First-principles data

crystal & symmetry & system & theory & crystallographic density D_x [g/cm³] & crystal binding energy relative to isolated atoms [eV per atom] & density of states at the Fermi level [per eV per atom] \\
\hline
monoclinic As5 Mo1 Ti2 & C2/m, #12 & spin-paired calculation & r2SCAN+rVV10 & 6.43 & 4.41 & 0.591 \\